Computed values

At the r2SCAN ΔSCF level, an O atom (bonded to 2 Hf at 1.97 Å with an angle of 157°; 3.2 Å from the defect's centre; 4.5 Å into the amorphous HfO2 from the electrode's outer plane) at Al on Hf's site (2.4 Å into the amorphous HfO2 from the electrode's outer plane) in a stack of a-HfO₂ and a-SiO₂ between two TiN(001) electrodes (+1.7 O/nm²) (remark: atoms' shifts narrowly missed their lab check; one small model of the interface; includes a wider rearrangement of the stack; the oxide's binding energies are probably too high) shows a Fermi-level-referenced O 1s binding energy (calibrated with one measured line) of 530.23 eV.